DFT results

Task: estimate the AM05 result for Ca4SbAsBr2 in I-4m2.
Answer: hole mass (harmonic mean over directions) 0.544 m_e

Q: What does rev-vdW-DF2 give for CsAu in Pm-3m (under 4 GPa)?
A: The mean electron effective mass is 0.21 electron masses.

Q: What does PET-MAD-S 1.6 (machine-learned potential) give for Zn4SSe2Te in R3m?
A: The elastic constant C44 is 26.51 GPa, the Poisson's ratio (Hill average) is 0.286, the longitudinal speed of sound in a polycrystal is 4.373 km/s, the transverse speed of sound in a polycrystal is 2.395 km/s and the elastic Debye temperature is 278.3 K.

Task: estimate the r2SCAN+D3(BJ) result for Zr2Pt3S5Se5 in P3m1.
Answer: volume 22 Å³ per atom

Q: What does PBEsol give for In3Al3P2As4 in P3m1 (-1.5% biaxial strain parallel to (0001))?
A: The mean electron effective mass is 0.06 electron masses.

Task: estimate the MACE-MPA-0 (machine-learned potential) result for In2TeSe in Fmmm.
Answer: volume 32 Å³ per atom

Task: estimate the MACE-MPA-0 (machine-learned potential) result for Ca2MgAg4Al3 in P-4m2.
Answer: bulk modulus 54 GPa

Q: What does PBEsol give for CrAl3 in I4/mmm (remark: not the ground state)?
A: The volume is 14 Å³ per atom.

Q: What does r2SCAN give for In4NP2As in Pm (-1% biaxial strain parallel to (100))?
A: The computed band gap is 0.0 eV.

Q: What does r2SCAN give for Ba2RuFeO6 in Fm-3m (+1.5% uniaxial strain along [111])?
A: The net magnetic moment is 0.8 μB per atom.

Task: estimate the PET-OMAD-S (machine-learned potential) result for Ga6AlN2As5 in Cm (-2.4% uniaxial deformation along [010]).
Answer: volume 19 Å³ per atom

Task: estimate the HSE06 result for Lu2CS in R-3m (remark: doubtful: it includes the strain energy of another functional's geometry).
Answer: formation energy -1.5 eV per atom

Q: What does HSE06 give for MnNi3Se2S2 in Cmm2 (remark: doubtful: it includes the strain energy of another functional's geometry)?
A: The formation energy is -0.2 eV per atom.

Task: estimate the SevenNet-0 (machine-learned potential) result for Ag2HgSiSe4 in Pmn21.
Answer: formation energy -0.3 eV per atom

Task: estimate the PBEsol result for W2MoSiC4 in P3m1 (ordering with P3m1 symmetry, 10% of pairs unlike).
Answer: formation energy 0.4 eV per atom

Task: estimate the PET-OMat-S (machine-learned potential) result for CaPt4Ag in F-43m.
Answer: formation energy -0.5 eV per atom

Task: estimate the PBEsol result for Cu4InGaAl2S8 in Amm2.
Answer: volume 19 Å³ per atom

Task: estimate the HSE06 result for BaPbMnO4 in Fmm2 (using the BaCaMnO4 cell parameters).
Answer: net magnetic moment 0.0 μB per atom

Task: estimate the PET-OMAD-S (machine-learned potential) result for Ag2C3S3 in P-1 (remark: without LO-TO splitting).
Answer: highest zone-center phonon frequency 1445 cm⁻¹

Q: What does rVV10 give for C2H4P4 in Cc (under 3 GPa)?
A: The lowest optical phonon at the zone centre (negative if imaginary) is 46.41 cm⁻¹.

Q: What does PBEsol give for Sc3Zr3MnSb2 in P-62m (under 3 GPa)?
A: The change in volume is -3.304 %.

Q: What does PBEsol give for BaMg2Si2O7 in C2/c (uniaxial ε_[100] = +2%, ε_⊥ = 0)?
A: The lowest optical phonon at the zone centre (negative if imaginary) is 54.87 cm⁻¹, the mean electronic relative permittivity is 2.919 and the long-wavelength refractive index (mean over directions) is 1.708.

Q: What does r2SCAN give for Cs2Rb2KCuAs2 in R-3m?
A: The hole mass (harmonic mean over directions) is 1.655 m_e.

Task: estimate the r2SCAN result for Ba2Ca2Hg4BiSb3 in Cm.
Answer: density of states within about 0.4 eV of the Fermi level 0.311 states/eV per atom

Q: What does PBEsol give for TiAlO3 in Pnma (+1.5% uniaxial deformation along [010])?
A: The density of states within about 0.4 eV of the Fermi level is 0.426 states/eV per atom, the spin polarisation near the Fermi level is 97.31 %, the largest spin moment on one atom is 0.903 μB, the energy relative to the unstrained cell is 0.871 meV/atom and the uniaxial stress, positive in tension is 2.301 GPa.

Task: estimate the rev-vdW-DF2 result for AgCN in R3m.
Answer: mean electron effective mass 0.62 electron masses

Task: estimate the HSE06 result for Sc2In2Al3N7 in Cm.
Answer: computed smallest direct gap 3.447 eV

Q: What does PET-MAD-S 1.6 (machine-learned potential) give for LaGaSbBi in C2221?
A: The bulk modulus is 51 GPa.

Task: estimate the rev-vdW-DF2 result for NbSn2S3Se3 in R3 (under 2 GPa).
Answer: reflectance at 589 nm 35.67 %, refractive index at 589 nm 3.124, extinction coefficient at 589 nm 1.555, refractive index at 193 nm 1.559 and extinction coefficient at 193 nm 2.383

Q: What does mTASK give for Hf6RhGa2 in P-62m?
A: The density of states within about 0.2 eV of the Fermi level is 0.809 states/eV per atom.

Q: What does PBEsol give for Cu2TiO4 in Fd-3m?
A: The net magnetic moment is 0.3 μB per atom.

Task: estimate the HSE06 result for Ag2CuPS4 in I-42m.
Answer: computed smallest direct gap 2.069 eV and median energy of the optical transitions 5.492 eV